First-principles data

Task: estimate the PW6B95-D3(BJ)//ωB97X-D3(BJ) result for the reactant complex (RC) for MoOCl4 + SiH3OH → MoO(OSiH3)Cl3 + HCl in the gas phase (singlet; second reactant: a molecular model of a lone silanol, in its smallest model; surface modeled: silica) (remark: not checked against measurements).
Answer: H_rel (298 K, separated reactants as zero) -55.4 kJ mol⁻¹

Task: estimate the PBE0-D3(BJ)//ωB97X-D3(BJ) result for the product complex of the gas-phase ligand exchange MoO2(acac)2 + Si2H6 → MoH(O)2(acac) + CH3C(O)CHC(CH3)OSiH2SiH3 (singlet; acac: acetylacetonate) (remark: not checked against measurements).
Answer: H_rel (298 K, separated reactants as zero) 29.5 kJ mol⁻¹

Q: What does PBE0-D3(BJ)//ωB97X-D3(BJ) give for the product complex of the gas-phase reaction Al(CH3)3 + Si(OH)3(Si(OH)3) → Al(Si(OH)3)(CH3)2 + Si(OH)3(CH3) (singlet; second reactant: a molecular model of an oxygen vacancy, which is an Si-Si bond; surface modeled: silica) (remark: not checked against measurements)?
A: The H_rel (298 K, separated reactants as zero) is -145.7 kJ mol⁻¹.

Task: estimate the r2SCAN-D4//ωB97X-D3(BJ) result for the initial complex formed between SiH(CH3)3 and SiHCl in the gas phase en route to the insertion product CH3Si(CH3)2SiH2Cl (spin singlet) (remark: not checked against measurements).
Answer: H_rel (298 K, separated reactants as zero) -56.2 kJ mol⁻¹

Task: estimate the PBE0-D3(BJ)//ωB97X-D3(BJ) result for an intermediate of the gas-phase protolysis PtCl2(CO)2 + CH3CH(CH3)OH → Pt(CH3CH(CH3)O)Cl(CO)2 + HCl (S = 0, reacting bonds present: only the original H-O and the newly formed Pt-O) (remark: not checked against measurements).
Answer: H_rel (298 K, separated reactants as zero) 57.6 kJ mol⁻¹

Task: estimate the PBE0-D3(BJ)//ωB97X-D3(BJ) result for the product complex of the gas-phase abstraction WH2Cp2 + H → WHCp2 + H2 (spin doublet) (remark: not checked against measurements; strong spin-orbit coupling is left out).
Answer: H_rel (298 K, separated reactants as zero) -121.1 kJ mol⁻¹

Q: What does PW6B95-D3(BJ)//ωB97X-D3(BJ) give for the encounter complex for gas-phase conversion of MoOF4 and AlH3 into MoH(O)F3 and AlH2F by ligand exchange (spin singlet) (remark: not checked against measurements)?
A: The H_rel (298 K, separated reactants as zero) is -59.8 kJ mol⁻¹.

Task: estimate the PBE0-D3(BJ)//ωB97X-D3(BJ) result for an intermediate of the gas-phase ligand exchange WOCl4 + Al(CH3)3 → WO(CH3)Cl3 + Al(CH3)2Cl (singlet, with both the old and the new bonds) (remark: not checked against measurements).
Answer: H_rel (298 K, separated reactants as zero) -45.2 kJ mol⁻¹